Calculated properties

Compound; System; Functional; Remark; Result
fivefold site on the (100) surface of ScF3; ligand transfer F* + TiCl4 → Cl* + TiFCl3, which hands Cl to a top Sc atom (originally bonded to 5 F), 1.62 nm² slab cell; rev-vdW-DF2//r²SCAN+rVV10; "r2SCAN+rVV10 missed its lab check on barriers; a higher saddle may lie on the way; a lower path may exist"; "barrier height measured from the adsorbed state 0.63 eV; ΔE_TS (relative to the separated reactants) -0.60 eV; E_TS − E_products(ads) 0.03 eV"
clean Ge(001)-2×1; reaction Si2H6(g) → Si2H5* + H* (dissociative adsorption) at neighbouring atoms of two dimers in one row (bare Ge and bare Ge), 2.56 nm² cell; HSE06-D3(BJ)//r²SCAN+rVV10; r2SCAN+rVV10 missed its lab check on barriers; "ΔE‡ (from the adsorbed state) 0.62 eV; energy of the transition state above the separated reactants -0.11 eV; barrier for the reverse reaction 1.49 eV; maximum uphill energy along the reaction pathway, from any state to any later one 0.62 eV"
fluorinated α-Al2O3(0001) with 15.3×10¹⁴ F/cm²; ligand transfer F* + AlH(CH3)2 → H* + AlF(CH3)2, which hands H to a top Al atom (originally bonded to 3 O and 3 F), 1.37 nm² slab cell; r²SCAN+rVV10; "this method missed its lab check on barriers; a lower path may exist"; "barrier height measured from the adsorbed state 1.64 eV; ΔE_TS (relative to the separated reactants) 1.25 eV; reverse reaction barrier with an intermediate as the initial state 1.48 eV; overall barrier including desorption (largest rise from any state to a later one) 1.64 eV"
α-cristobalite SiO2(101) with 4.9 single silanols per nm²; "reaction O-GeI3* + H → O-GeI2* + HI (ligand's removal by a hydrogen atom; following O-H* + GeI4 → O-GeI3* + HI; the grafted Ge is bonded to one O of the surface), 1.63 nm² cell"; r²SCAN+rVV10; "not checked against measurements; no saddle was found"; "forward activation energy E_a (from the initial state) 0.00 eV; overall energy barrier including desorption (largest rise from any state to a subsequent one) 0.36 eV"
dimerized silicon (100)-(2×1) whose dimers each carry one hydrogen atom and one OH group, the latter always on the same side of the row; "reaction O-H* + O-AlMe(OiPr)* → (O)2Al(OiPr)* + CH4 (later ligand exchange; following O-H* + AlMe2(OiPr) → O-AlMe(OiPr)* + CH4; the grafted Al is bonded to one O and one OH of the surface), A_cell = 1.18 nm²"; HSE06-D3(BJ)//r²SCAN+rVV10 with a CCSD(T) cluster correction; r2SCAN+rVV10 missed its lab check on barriers; "activation energy E_a 1.00 eV; back-reaction barrier, largest climb from a minimum to a saddle point 1.51 eV"
4H-SiC(0001) terminated by OH at full coverage, one per top Si atom; reaction O-H* + WF6 → O-WF5* + HF (first ligand exchange), in-plane supercell area 0.98 nm²; HSE06-D3(BJ)//r²SCAN+rVV10; "r2SCAN+rVV10 missed its lab check on barriers; a lower path may exist; on the hexagonally stacked one of this polytype's two terraces"; "ΔE‡ (from the adsorbed state) 0.97 eV; energy of the transition state above the separated reactants 0.63 eV; back-reaction barrier (largest minimum-to-saddle climb) 0.90 eV; overall energy barrier including desorption (largest rise from any state to a later one) 0.97 eV"
Si3N4 (amorphous, surface NH2: 4.3 nm⁻², surface NH: 4.3 nm⁻²); etch step (*N)3Si(NH2) + HF(g) + NH3(g) → (*N)3SiF + NH3(g) + NH3(g) (HF replacing NH2, with NH3 as the proton's relay), Si site with initial Si-N bond lengths of 1.72, 1.75, 1.77 and 1.77 Å, cleavage of the 1.72 Å bond, 1.16 nm² surface cell; r²SCAN+rVV10; "this method missed its lab check on barriers; its edge-sharing tetrahedra may be unusually reactive; one patch of a glass that a learned potential made; one site of one small amorphous model; the barrier may be largely the molecule's release from another site; the surface is metastable, as it has a lower form"; barrier height ΔE‡ above the adsorbed pre-reaction complex 1.36 eV
otherwise H-passivated C(111) diamond surface; reaction PH3(g) → PH2* + H* (dissociative adsorption) at two neighbouring top atoms (bare C and bare C), in-plane supercell area 0.88 nm²; HSE06-D3(BJ)//r²SCAN+rVV10; "r2SCAN+rVV10 missed its lab check on barriers; a spin crossing wasn't calculated; its electronic state is in doubt"; "ΔE‡ (from the adsorbed state) 0.05 eV; barrier for the reverse reaction 3.34 eV; maximum uphill energy along the reaction pathway, from any state to any later one 0.05 eV"
clean monoclinic HfO2(-111); reaction SiMe3(NHSiMe3) → SiMe3* + NHSiMe3* (dissociative adsorption), A_cell = 1.31 nm²; RPBE//r²SCAN+rVV10; r2SCAN+rVV10 missed its lab check on barriers; "intrinsic activation energy (adsorbed state to transition state) 0.79 eV; ΔE_TS (vs. separated reactants) 1.71 eV; activation energy of the backward reaction 1.46 eV; maximum cumulative rise in energy from any state to a later one on the reaction profile, net of any dips 1.71 eV"
clean β2(2×4)-reconstructed GaAs(001); reaction PH2C(CH3)3(g) → PHC(CH3)3* + H* (dissociative adsorption) at the two atoms of one dimer (bare As and bare As), dimer in the top layer, surface cell of 2.55 nm²; HSE06-D3(BJ)//r²SCAN+rVV10; "r2SCAN+rVV10 missed its lab check on barriers; the adsorbed state is at another site"; ΔE‡ (from the adsorbed state) 1.84 eV
β-ZrF4(100); "ligand transfer F* + Al(CH3)3 → CH3* + AlF(CH3)2, which hands CH3 to a top Zr atom (originally bonded to 6 F; already with 1 CH3 in place of as many F), 1.54 nm² cell"; RPBE//r²SCAN+rVV10; "r2SCAN+rVV10 missed its lab check on barriers; a lower path may exist"; "barrier height measured from the adsorbed state 0.79 eV; ΔE_TS (relative to the separated reactants) 0.91 eV; E_TS − E_products(ads) 0.10 eV"
HfF4 (amorphous); ligand transfer F* + B(CH3)3 → CH3* + BF(CH3)2, which hands CH3 to a top Hf atom (originally bonded to 6 F), 1.39 nm² slab cell; HSE06-D3(BJ)//r²SCAN+rVV10; "r2SCAN+rVV10 missed its lab check on barriers; a lower path may exist; one site of one small amorphous model"; "barrier height measured from the adsorbed state 0.69 eV; ΔE_TS (relative to the separated reactants) 0.24 eV; E_TS − E_products(ads) 0.12 eV; overall barrier including desorption (largest rise from any state to a later one) 1.15 eV"